DFT results

free-standing (010) slab of antipolar orthorhombic (Pbca) HfO2 with 6 cation layers, indexed on a 10.0 × 5.2 × 5.0 Å cell, with 2 H2O taken up on each face per 50 Å² cell | r²SCAN+rVV10 (remark: not checked against measurements) | change from the bulk in the spacing between cation layers 1 and 2 (counted from the surface, mean of both faces) -1.4 % | change from the bulk in the spacing between cation layers 2 and 3 (counted from the surface, mean of both faces) 0.4 % | change from the bulk in the spacing between cation layers 3 and 4 (counted from the surface, mean of both faces) -0.2 %
dissociative electron attachment to gas-phase Mo(O)HCl yielding O⁻ and MoHCl | CCSD(T)//ωB97X-D3(BJ) (remark: not checked against measurements; some of this molecule's thresholds have a large triples correction) | thermochemical threshold energy at 0 K 5.42 eV